{"formula": "gaseous Zr(NMe2)4(AsH3)", "xc": "PBE0-D3(BJ)", "shortest Zr-N distance (centre to ligand) [Å]": 2.038, "longest Zr-N distance (centre to ligand) [Å]": 2.067, "Zr-As distance (centre to ligand) [Å]": 3.985, "intrinsic atomic orbital charge on the central Zr [e]": 1.39, "Bader charge on the central Zr [e]": 2.39}
{"formula": "gaseous Zr(NMe2)4(OMe2)", "xc": "PBE0-D3(BJ)", "shortest Zr-N distance (centre to ligand) [Å]": 2.064, "longest Zr-N distance (centre to ligand) [Å]": 2.076, "Zr-O distance (centre to ligand) [Å]": 2.528, "intrinsic atomic orbital charge on the central Zr [e]": 1.39, "Bader charge on the central Zr [e]": 2.43}
{"formula": "gaseous Zr(NMe2)4(NH2Me)", "xc": "PBE0-D3(BJ)", "shortest Zr-N distance (centre to ligand) [Å]": 2.062, "longest Zr-N distance (centre to ligand) [Å]": 2.534, "intrinsic atomic orbital charge on the central Zr [e]": 1.39, "Bader charge on the central Zr [e]": 2.43}
{"formula": "gaseous Zr(NMe2)3(O2CH)", "xc": "PBE0-D3(BJ)", "shortest Zr-N distance (centre to ligand) [Å]": 2.027, "longest Zr-N distance (centre to ligand) [Å]": 2.039, "shortest Zr-O distance (centre to ligand) [Å]": 2.275, "longest Zr-O distance (centre to ligand) [Å]": 2.334, "intrinsic atomic orbital charge on the central Zr [e]": 1.44, "Bader charge on the central Zr [e]": 2.44}
{"formula": "gaseous Zr(NH2)(NMe2)⁻", "case": "doublet, anion of: amido(dimethylamido)zirconium", "xc": "ωB97X-D3(BJ)", "shortest Zr-N distance (center to ligand) [Å]": 2.065, "longest Zr-N distance (center to ligand) [Å]": 2.074, "N-Zr-N angle [degrees]": 133}
{"formula": "gaseous Zr(NEtMe)4⁻", "case": "doublet, anion of: tetrakis(ethylmethylamido)zirconium (TEMAZ)", "xc": "ωB97X-D3(BJ)", "remark": "more diffuse functions might bind the anion more; the ion is at best metastable", "shortest Zr-N distance (center to ligand) [Å]": 2.129, "longest Zr-N distance (center to ligand) [Å]": 2.146, "smallest N-Zr-N angle [degrees]": 99, "largest N-Zr-N angle [degrees]": 128}
{"formula": "gaseous Zr(NH2)(NMe2)2", "case": "name: amidobis(dimethylamido)zirconium", "xc": "ωB97X-D3(BJ)", "shortest Zr-N distance (center to ligand) [Å]": 2.033, "longest Zr-N distance (center to ligand) [Å]": 2.058, "smallest N-Zr-N angle [degrees]": 119, "largest N-Zr-N angle [degrees]": 122}